r²SCAN+rVV10 gives the (3-2-12) surface of KBa6CaBi3Te3 (R3) a surface energy of 0.58 J/m2.

r2SCAN meta-GGA gives the (20-1) surface of W4CoB4 (C2/m) (no spin) a surface energy of 3.54 J/m2.

r2SCAN meta-GGA gives the (001) surface of Hf3Te2 (I4/mmm) a surface energy of 0.07 J/m2.

r²SCAN+rVV10 gives Cs4N2H4S(111) surface (P4/mbm) (remark: perhaps lowered by a distortion) a surface energy of 0.10 J/m2.

r2SCAN meta-GGA gives In4AuCuRh6Mn4(001) surface (P21) a surface energy of 0.96 J/m2.

r2SCAN meta-GGA predicts that Th2CaGe2(211) surface (P4/mbm) has a surface energy of 1.18 J/m2.

r2SCAN meta-GGA predicts that Mo3InO6(0001) surface (P-62m) has a surface energy of 0.11 J/m2.

r²SCAN+U predicts that LiNbO3-type TiNiO3(11-26) surface (remark: may be polar) has a surface energy of 1.60 J/m2.

r2SCAN meta-GGA gives Tc2Ti15Ca15O48(001) surface (P1) a surface energy of 1.25 J/m2.

r²SCAN+rVV10 predicts that SnZnSbP(31-1) surface (Cc) has a surface energy of 0.75 J/m2.

r2SCAN meta-GGA predicts that Ni3CoSi6P2(02-21) surface (R-3m) (no spin) has a surface energy of 0.88 J/m2.

r²SCAN+rVV10 predicts that AuBa2O3(100) surface (Cmcm) has a surface energy of 0.72 J/m2.